Simulation summary

Q: What does DFT (r2SCAN) give for a chlorine substitutional on sulfur in a sheet of HfSnS2Se2 (12.5% Cl-doped)?
A: The work function is 5.5 eV.